Relaxed structures from a DFT study of Sn on Al's site at the threading screw (c-type) dislocation in AlN (P63mc)

They can include metastable forms and reference structures, such as a clean host or a free molecule. Learned potentials proposed many of the starting structures, and made any amorphous part.

The defect in the dipole's cell (Al335N336Sn, charge +1), relaxed in r2SCAN:
672
Lattice="17.0646 -18.8737 2.4891 20.2065 18.8737 -2.4891 0 0 9.9566" pbc="T T T"
N 26.641 11.683 -1.419
N 17.38 11.67 -1.333
N 15.847 14.323 -1.321
N 20.459 11.692 -1.207
N 23.551 11.694 -1.237
N 18.911 14.404 -1.104
N 22.005 14.404 -1.052
Al 14.235 9.886 -1.024
Al 26.666 9.882 -0.874
Al 15.805 7.221 -0.824
Al 17.355 9.881 -0.766
Al 15.801 12.536 -0.827
N 20.448 17.109 -0.8
Al 25.114 7.19 -0.745
Al 20.454 9.887 -0.654
Al 23.559 9.888 -0.691
Al 25.115 12.579 -0.677
Al 17.351 4.504 -0.555
Al 18.903 7.189 -0.647
Al 22.009 7.19 -0.62
Al 18.9 12.583 -0.626
Al 22.006 12.584 -0.576
Al 20.457 4.497 -0.464
Al 23.573 4.493 -0.517
Al 17.339 15.27 -0.521
Al 20.451 15.276 -0.393
Al 18.908 1.812 -0.228
Al 22.022 1.809 -0.218
N 4.915 4.499 -0.109
N 31.186 1.857 -0.014
Al 23.533 -0.878 0.119
Al 1.796 0.88 0.086
Al 4.896 0.879 0.088
Al 35.951 0.877 0.131
N 7.98 4.613 0.095
Al 14.12 -0.913 0.198
Al 7.941 0.922 0.247
N 9.334 2.073 0.171
N 32.829 4.516 0.209
Al 26.574 -0.924 0.303
Al 32.755 0.917 0.253
N 9.601 7.206 0.401
Al 15.764 -3.566 0.496
Al 25.087 -3.59 0.532
Al 6.46 3.586 0.479
N 11.161 9.892 0.543
N 11.067 -4.498 0.6
N 11.16 4.502 0.587
N 29.79 -4.502 0.67
Al 29.696 -1.499 0.736
Al 11.066 1.499 0.672
N 29.708 4.501 0.682
Al 12.663 -3.521 0.824
Al 7.988 6.344 0.806
N 12.713 7.203 0.759
Al 26.609 -6.343 0.895
Al 31.305 3.523 0.896
Al 9.452 3.769 0.88
N 28.186 7.193 0.88
N 14.262 9.899 0.878
Al 28.079 -3.769 0.953
N 12.875 1.96 1.039
N 26.63 9.879 1.025
N 7.976 -4.484 1.054
N 31.506 -1.959 1.102
N 26.62 4.486 1.126
N 14.284 4.553 1.097
N 15.82 7.21 1.076
N 17.364 9.9 1.132
N 15.808 12.601 1.068
Al 11.124 -6.28 1.178
N 9.56 -1.736 1.22
Al 11.125 6.301 1.166
N 25.082 7.188 1.151
N 20.451 9.896 1.246
N 23.54 9.897 1.209
N 25.089 12.597 1.225
Al 9.565 -8.987 1.318
Al 29.746 -6.298 1.269
N 4.899 -4.475 1.344
N 28.198 1.735 1.286
N 17.348 4.473 1.344
Al 29.773 6.279 1.28
N 18.903 7.183 1.253
N 21.995 7.185 1.281
Al 12.68 8.997 1.317
N 18.906 12.608 1.273
N 21.997 12.603 1.324
N 20.445 4.473 1.437
N 23.543 4.476 1.385
N 17.349 15.314 1.37
Al 9.56 -3.616 1.51
N 6.426 -1.774 1.526
Al 28.215 8.982 1.466
Al 14.225 11.689 1.473
N 20.447 15.305 1.505
Al 8.011 -6.298 1.55
Al 31.335 -3.677 1.631
N 34.403 -1.745 1.627
N 15.771 1.749 1.581
N 25.067 1.776 1.573
Al 28.205 3.616 1.582
Al 12.708 3.681 1.558
Al 14.241 6.343 1.575
Al 26.658 6.297 1.639
Al 15.791 9.006 1.62
N 3.346 -1.769 1.666
N 18.883 1.769 1.672
N 21.988 1.771 1.683
Al 25.102 8.984 1.718
Al 17.341 11.689 1.746
Al 26.648 11.652 1.664
Al 15.765 14.389 1.733
Al 17.338 6.297 1.813
Al 18.895 8.989 1.799
Al 22 8.989 1.834
Al 23.552 11.684 1.841
Al 6.464 -3.61 1.914
Al 15.776 3.608 1.915
Al 20.446 6.293 1.914
Al 23.553 6.294 1.863
Al 20.445 11.687 1.869
N 17.305 -0.927 1.994
N 20.429 -0.921 1.987
N 23.535 -0.927 2.024
N 1.792 0.925 1.987
N 4.898 0.93 1.994
N 35.941 0.932 2.026
Al 25.107 3.61 1.967
Al 18.881 14.384 1.972
Al 21.998 14.378 2.025
Al 3.354 -3.601 2.073
N 14.095 -0.972 2.119
N 7.947 0.938 2.112
Al 18.887 3.603 2.077
Al 21.997 3.603 2.093
Al 7.878 -0.889 2.223
N 26.578 -0.937 2.168
Al 32.77 -0.947 2.244
Al 10.664 -0.715 2.204
Al 14.138 0.951 2.188
N 32.733 0.975 2.174
N 18.865 -14.381 2.333
N 18.875 -3.605 2.266
N 21.994 -3.604 2.284
Al 4.889 -0.914 2.334
Al 29.304 0.714 2.268
Al 17.319 0.916 2.338
Al 26.52 0.89 2.277
Al 20.433 17.068 2.271
N 15.738 -14.381 2.421
N 20.446 -6.279 2.445
N 15.75 -3.608 2.391
N 25.103 -3.618 2.437
Al 1.795 -0.912 2.373
Al 35.951 -0.91 2.371
Al 20.434 0.916 2.373
Al 23.53 0.916 2.365
N 10.975 1 2.433
N 6.478 3.613 2.385
N 17.31 -11.707 2.515
N 20.428 -11.698 2.487
N 17.306 -6.282 2.495
N 23.55 -6.299 2.545
N 29.607 -1.002 2.498
N 23.524 -11.648 2.607
N 15.75 -8.992 2.631
N 18.875 -8.987 2.569
N 21.998 -8.971 2.555
N 14.198 -11.673 2.693
N 25.108 -8.994 2.736
N 14.206 -6.333 2.695
N 12.636 -3.677 2.729
Al 15.74 -1.755 2.729
Al 18.873 -1.767 2.669
Al 21.985 -1.77 2.688
Al 3.348 1.774 2.673
N 9.557 3.695 2.74
N 8.034 6.322 2.707
N 26.651 -6.324 2.795
N 28.181 -3.696 2.811
Al 25.067 -1.78 2.819
Al 6.436 1.776 2.773
Al 34.377 1.759 2.777
N 31.278 3.679 2.801
Al 17.31 -15.305 2.872
Al 20.421 -15.305 2.854
N 12.633 -8.987 2.884
Al 20.438 -4.454 2.918
N 9.617 8.984 2.885
Al 14.199 -15.304 3.037
Al 18.874 -12.613 3.035
N 11.071 -11.675 2.993
Al 18.883 -7.139 3.02
Al 17.323 -4.454 2.97
Al 23.538 -4.475 3.007
Al 9.494 1.849 3.045
Al 4.916 4.463 2.969
Al 15.757 -12.614 3.133
Al 21.983 -12.605 3.08
Al 17.296 -9.921 3.092
Al 20.464 -9.909 3.056
Al 21.988 -7.169 3.104
N 11.08 -6.298 3.079
Al 28.124 -1.851 3.108
N 11.165 6.277 3.067
Al 23.535 -9.874 3.224
N 9.528 -8.986 3.216
Al 15.781 -7.196 3.197
N 29.782 -6.277 3.17
Al 14.238 -4.528 3.177
Al 7.983 4.517 3.227
Al 32.88 4.529 3.248
N 29.729 6.301 3.182
N 12.716 8.973 3.217
Al 14.209 -9.891 3.323
Al 25.08 -7.196 3.283
Al 26.607 -4.518 3.297
Al 12.724 -1.951 3.314
Al 12.659 -12.587 3.376
N 9.419 -3.722 3.38
Al 31.363 1.954 3.381
N 28.186 8.991 3.366
N 14.267 11.677 3.37
Al 26.646 -9.878 3.474
Al 12.669 -7.197 3.476
N 7.952 -6.327 3.451
N 31.299 -3.522 3.529
N 12.676 3.524 3.456
N 28.066 3.724 3.452
N 14.255 6.273 3.469
N 26.605 6.332 3.54
Al 9.577 7.191 3.472
N 15.813 8.978 3.518
Al 11.11 -9.895 3.621
Al 28.193 -7.186 3.585
N 25.078 8.996 3.618
Al 11.137 9.891 3.624
N 17.369 11.682 3.641
N 26.632 11.672 3.565
N 15.834 14.388 3.615
Al 11.095 -4.508 3.665
Al 11.08 4.496 3.685
Al 29.74 4.509 3.748
N 17.352 6.269 3.712
N 18.908 8.976 3.698
N 21.997 8.985 3.735
N 23.547 11.7 3.741
Al 9.56 -7.206 3.836
Al 29.705 -4.493 3.767
N 6.424 -3.574 3.824
N 10.96 -1.374 3.798
N 15.791 3.563 3.806
N 20.446 6.273 3.813
N 23.534 6.279 3.765
Al 12.671 7.191 3.848
N 20.456 11.692 3.77
N 29.602 1.37 3.864
N 25.072 3.577 3.877
N 18.91 14.399 3.874
N 22.008 14.405 3.926
N 3.336 -3.571 3.973
N 18.889 3.574 3.975
N 21.984 3.573 3.992
Al 28.21 7.204 3.95
Al 14.233 9.886 3.957
N 7.899 -0.868 4.07
N 14.131 0.867 4.103
N 26.543 0.868 4.125
Al 26.656 9.879 4.108
Al 15.793 12.575 4.128
Al 7.962 -4.593 4.17
Al 9.283 -2.054 4.206
N 4.875 -0.876 4.233
N 32.759 -0.862 4.16
N 17.314 0.881 4.231
Al 14.204 4.489 4.151
Al 26.607 4.593 4.242
Al 15.782 7.192 4.153
Al 25.088 7.219 4.235
Al 17.343 9.883 4.207
N 20.466 17.107 4.172
Al 31.095 -1.763 4.325
N 1.786 -0.878 4.271
N 35.941 -0.873 4.263
N 20.43 0.884 4.271
N 23.52 0.88 4.264
Al 12.469 1.769 4.262
Al 27.925 2.054 4.269
Al 18.889 7.189 4.329
Al 20.447 9.888 4.323
Al 23.549 9.898 4.288
Al 25.113 12.583 4.302
Al 4.896 -4.503 4.423
Al 17.319 4.496 4.42
Al 21.995 7.195 4.359
Al 18.898 12.58 4.352
Al 22.004 12.586 4.402
Al 20.437 4.499 4.514
Al 23.54 4.504 4.464
Al 17.346 15.265 4.456
N 15.807 -1.811 4.624
N 18.9 -1.799 4.568
N 22.018 -1.799 4.589
Al 34.343 -1.8 4.648
N 3.375 1.809 4.573
Al 15.713 1.807 4.601
Al 20.455 15.275 4.582
Al 3.34 -1.809 4.75
Al 6.426 -1.809 4.663
N 25.153 -1.808 4.721
N 6.514 1.806 4.674
Al 18.868 1.812 4.743
Al 25.069 1.811 4.71
N 34.442 1.824 4.672
N 17.307 -15.262 4.773
N 20.425 -15.264 4.755
N 20.456 -4.467 4.819
Al 21.982 1.812 4.767
N 14.182 -15.263 4.932
N 18.876 -12.576 4.941
N 18.887 -7.052 4.929
N 17.328 -4.474 4.869
N 23.572 -4.496 4.911
N 9.696 1.854 4.902
N 4.937 4.494 4.871
N 15.74 -12.595 5.034
N 22.005 -12.591 4.982
N 17.213 -9.961 5.005
N 20.554 -9.948 4.969
N 21.995 -7.185 5.012
N 28.334 -1.857 4.966
N 23.573 -9.881 5.125
N 15.797 -7.226 5.103
N 14.27 -4.609 5.074
N 12.915 -2.069 5.147
Al 17.352 -0.87 5.066
Al 20.454 -0.872 5.064
Al 23.572 -0.871 5.109
Al 1.815 0.88 5.064
Al 4.931 0.877 5.077
Al 35.988 0.881 5.098
N 8.057 4.513 5.117
N 32.907 4.618 5.144
Al 17.303 -17.099 5.175
N 14.182 -9.882 5.224
N 25.115 -7.202 5.181
N 26.69 -4.516 5.188
Al 14.304 -0.912 5.223
Al 26.764 -0.919 5.233
Al 8.127 0.918 5.178
N 31.552 2.076 5.214
N 12.64 -12.541 5.267
Al 18.895 -3.552 5.343
Al 32.945 0.924 5.282
Al 18.871 -14.412 5.41
N 12.648 -7.203 5.379
Al 22.012 -3.554 5.363
N 9.614 7.193 5.37
Al 15.756 -14.418 5.501
N 11.079 -9.887 5.522
N 28.241 -7.201 5.483
Al 20.476 -6.213 5.53
Al 15.782 -3.567 5.458
Al 25.113 -3.573 5.528
Al 6.482 3.572 5.475
N 11.163 9.883 5.523
Al 17.302 -11.758 5.602
Al 20.455 -11.747 5.573
Sn 18.885 -8.975 5.59
Al 22.046 -8.97 5.648
Al 23.556 -6.268 5.624
Al 17.307 -6.221 5.578
N 11.088 -4.498 5.564
Al 11.182 -1.494 5.649
N 11.181 4.498 5.578
N 29.728 4.506 5.648
Al 23.532 -11.68 5.695
Al 15.73 -8.998 5.726
N 9.535 -7.197 5.737
N 29.811 -4.502 5.661
Al 29.822 1.499 5.715
N 12.709 7.189 5.745
Al 14.215 -11.684 5.765
Al 25.109 -8.985 5.818
Al 14.256 -6.338 5.786
Al 9.584 3.524 5.803
Al 8.028 6.288 5.779
Al 26.652 -6.289 5.867
Al 12.795 -3.763 5.857
Al 28.213 -3.524 5.876
Al 31.439 3.769 5.931
N 28.184 7.21 5.851
N 14.265 9.88 5.855
Al 12.653 -8.992 5.965
N 9.373 -1.956 6.017
N 14.272 4.485 6.033
N 15.814 7.187 6.049
N 26.641 9.902 6.008
N 15.848 12.542 6.029
Al 11.112 -11.681 6.079
Al 11.122 -6.295 6.144
N 7.964 -4.548 6.074
N 28.012 1.96 6.081
N 26.608 4.554 6.147
N 25.078 7.212 6.136
N 17.372 9.874 6.106
N 12.688 1.737 6.199
Al 11.122 6.281 6.156
Al 29.771 6.301 6.248
N 18.906 7.176 6.23
N 20.456 9.892 6.224
N 23.543 9.906 6.188
N 25.102 12.609 6.201
Al 9.562 -8.989 6.294
Al 29.744 -6.281 6.26
N 4.898 -4.468 6.322
N 31.322 -1.735 6.265
N 17.349 4.475 6.323
N 21.997 7.184 6.26
Al 12.682 8.984 6.295
N 18.918 12.596 6.253
N 22.006 12.605 6.302
N 20.45 4.471 6.416
N 23.545 4.473 6.364
Al 28.222 8.997 6.445
Al 14.242 11.668 6.439
N 17.381 15.299 6.366
Al 9.539 -3.675 6.537
N 15.821 1.775 6.505
Al 12.687 3.618 6.489
Al 14.236 6.299 6.529
N 20.469 15.304 6.481
Al 8.005 -6.338 6.552
Al 31.314 -3.617 6.561
N 34.452 -1.773 6.552
N 6.475 -1.744 6.559
N 25.117 1.748 6.606
N 18.901 1.77 6.644
Al 28.183 3.678 6.609
Al 26.654 6.342 6.641
Al 15.792 8.987 6.593
Al 26.672 11.687 6.642
N 3.364 -1.765 6.65
N 22.007 1.767 6.668
Al 25.106 9.004 6.701
Al 17.364 11.653 6.723
Al 15.846 14.281 6.731
Al 17.34 6.295 6.791
Al 23.557 6.295 6.842
Al 18.903 8.978 6.777
Al 22.006 8.989 6.813
Al 20.458 11.682 6.848
Al 23.563 11.692 6.819
Al 6.47 -3.603 6.894
Al 15.783 3.611 6.893
Al 25.115 3.606 6.947
Al 20.451 6.29 6.892
N 17.351 -0.928 6.972
N 20.457 -0.923 6.965
N 23.579 -0.93 7.004
N 1.819 0.926 6.965
N 4.941 0.932 6.972
N 35.986 0.932 7.003
Al 18.913 14.372 6.952
Al 22.017 14.379 7.003
N 17.326 -17.061 7.074
Al 3.359 -3.598 7.055
N 14.303 -0.938 7.089
N 32.941 0.939 7.146
N 8.151 0.977 7.098
Al 18.894 3.603 7.052
Al 22.005 3.6 7.075
N 18.891 -3.607 7.244
N 26.785 -0.976 7.153
Al 8.107 -0.945 7.167
Al 30.213 -0.715 7.246
Al 11.579 0.719 7.181
Al 14.367 0.89 7.202
Al 26.748 0.946 7.223
N 18.879 -14.375 7.309
N 22.006 -3.61 7.262
Al 4.927 -0.91 7.316
Al 32.998 -0.889 7.255
Al 35.99 -0.911 7.343
Al 17.358 0.917 7.313
Al 23.568 0.912 7.349
Al 20.473 17.066 7.255
N 15.765 -14.368 7.4
N 20.435 -6.296 7.428
N 15.776 -3.616 7.364
N 25.124 -3.617 7.422
N 11.275 -0.997 7.409
Al 1.813 -0.911 7.351
Al 20.454 0.915 7.352
N 6.495 3.615 7.37
N 17.324 -11.679 7.498
N 20.438 -11.679 7.471
N 21.99 -8.988 7.542
N 17.335 -6.297 7.476
N 23.554 -6.299 7.522
N 29.913 1.002 7.476
N 23.549 -11.679 7.59
N 15.777 -8.991 7.62
N 18.882 -8.987 7.642
Al 3.375 1.776 7.648
N 14.222 -11.642 7.664
N 25.111 -9.002 7.713
N 14.225 -6.322 7.685
N 12.695 -3.694 7.717
Al 18.901 -1.77 7.653
Al 22.011 -1.773 7.666
Al 6.505 1.763 7.709
N 9.611 3.679 7.708
N 8.04 6.334 7.67
Al 20.435 -15.304 7.833
N 26.665 -6.337 7.757
N 28.239 -3.681 7.78
Al 15.814 -1.774 7.753
Al 25.14 -1.764 7.755
Al 34.452 1.781 7.797
N 31.338 3.698 7.789
Al 17.327 -15.301 7.853
N 12.641 -8.977 7.864
Al 20.446 -4.46 7.902
Al 4.921 4.467 7.949
Al 14.224 -15.285 8.001
Al 18.883 -12.606 8.018
N 11.085 -11.661 7.982
N 11.086 -6.273 8.045
Al 17.341 -4.463 7.95
Al 23.551 -4.472 7.99
Al 12.756 -1.847 8.021
Al 15.77 -12.598 8.111
Al 21.993 -12.608 8.065
Al 20.472 -9.912 8.149
Al 21.993 -7.174 8.086
Al 18.89 -7.136 8.116
Al 31.395 1.851 8.085
N 11.166 6.298 8.058
N 29.736 6.281 8.148
Al 17.301 -9.917 8.184
Al 23.545 -9.894 8.204
N 9.534 -8.966 8.195
Al 15.795 -7.191 8.187
N 29.787 -6.302 8.161
Al 14.268 -4.515 8.205
Al 26.636 -4.534 8.227
Al 8.008 4.532 8.155
N 12.716 8.983 8.194
Al 14.222 -9.873 8.308
Al 25.087 -7.201 8.254
Al 9.522 1.955 8.295
Al 32.912 4.519 8.275
N 28.192 8.98 8.344
N 14.271 11.672 8.34
Al 12.701 -12.53 8.364
N 7.994 -6.268 8.447
N 31.451 -3.724 8.43
N 9.573 -3.521 8.434
Al 28.155 -1.956 8.36
N 12.827 3.723 8.358
N 14.294 6.328 8.429
Al 26.647 -9.892 8.451
Al 12.675 -7.185 8.452
N 28.22 3.524 8.506
N 26.647 6.276 8.535
Al 9.574 7.195 8.455
N 15.824 8.993 8.494
Al 11.114 -9.879 8.603
Al 28.195 -7.196 8.568
Al 11.15 4.51 8.644
N 25.093 8.982 8.598
Al 11.131 9.885 8.601
Al 11.169 -4.491 8.663
Al 29.778 -4.511 8.727
Al 29.813 4.495 8.745
N 17.366 6.277 8.694
N 23.55 6.27 8.74
N 18.917 8.974 8.678
N 22.004 8.981 8.713
Al 9.578 -7.185 8.827
N 6.457 -3.559 8.784
N 29.916 -1.371 8.842
N 11.286 1.374 8.778
N 15.823 3.576 8.803
N 25.105 3.563 8.838
N 20.459 6.271 8.792
Al 12.686 7.205 8.815
Al 28.228 7.189 8.94
N 3.358 -3.57 8.953
N 14.348 0.869 9.049
N 18.912 3.573 8.951
N 22.007 3.572 8.973
Al 8.043 -4.485 9.129
N 8.115 -0.863 9.082
N 32.975 -0.868 9.103
N 26.76 0.864 9.138
Al 14.285 4.594 9.149
Al 31.593 -2.054 9.247
Al 9.776 -1.765 9.24
N 1.817 -0.878 9.249
N 4.933 -0.875 9.209
N 35.999 -0.875 9.243
N 17.372 0.879 9.212
N 23.578 0.876 9.242
Al 12.963 2.056 9.184
Al 26.689 4.487 9.2
N 20.462 0.881 9.25
Al 28.424 1.764 9.303
Al 4.928 -4.491 9.398
N 3.348 1.809 9.546
Al 6.533 -1.802 9.579
N 18.873 -1.804 9.552
N 21.987 -1.808 9.564
N 6.439 1.821 9.604
Al 15.82 1.812 9.642
Al 25.176 1.803 9.626
N 20.436 -15.263 9.732
Al 3.38 -1.807 9.721
N 15.734 -1.803 9.653
N 25.076 -1.824 9.651
Al 34.451 -1.809 9.687
N 34.366 1.807 9.698
N 17.322 -15.261 9.753
N 17.31 -4.49 9.85
N 20.434 -4.491 9.799
N 14.209 -15.254 9.905
N 18.878 -12.578 9.914
N 23.547 -4.506 9.889
N 12.555 -1.855 9.878
N 15.761 -12.572 10.01
N 21.992 -12.581 9.963
N 20.439 -9.887 10.032
N 18.876 -7.179 9.998
N 21.99 -7.187 9.982
Al 20.434 -0.876 10.043
N 17.317 -9.889 10.067
N 23.543 -9.884 10.099
N 15.764 -7.192 10.08
N 26.611 -4.616 10.123
N 14.191 -4.512 10.095
Al 17.316 -0.872 10.056
Al 17.33 -17.096 10.157
N 14.201 -9.872 10.204
N 25.089 -7.23 10.153
N 27.967 -2.075 10.193
N 12.661 -12.546 10.263
N 12.634 -7.192 10.349
Al 18.878 -3.565 10.323
Al 21.99 -3.568 10.34
Al 18.88 -14.405 10.388
N 26.671 -9.89 10.352
Al 15.775 -14.398 10.475
Al 20.433 -11.712 10.549
N 11.085 -9.885 10.5
N 28.226 -7.208 10.471
Al 20.447 -6.257 10.508
Al 17.327 -11.713 10.578
Al 18.88 -8.981 10.6
Al 21.998 -8.969 10.617
Al 17.314 -6.257 10.559
Al 23.539 -6.279 10.598
Al 23.525 -11.679 10.663
Al 15.764 -8.976 10.696
N 9.539 -7.191 10.723
Al 14.232 -11.674 10.752
Al 25.084 -9.001 10.792
Al 14.219 -6.286 10.759
Al 12.663 -8.982 10.941
Al 11.118 -11.683 11.052
N 17.298 -17.066 12.058
